| crystal | symmetry | case | method | result |
|---|---|---|---|---|
| La₃Si₂C₂ | I4/mmm, no. 139 | - | vdW-DF3-opt1 | D(E) averaged from about 0.2 eV below to about 0.2 eV above EF 0.698 states/eV per atom |
| ZnCuHf₄ | P4/mcc, no. 124 | neutral Zn antisite on the Hf site (Zn_Hf), 24-atom cell | BEEF-vdW | D(E) averaged from about 0.4 eV below to about 0.4 eV above EF 1.015 states/eV per atom |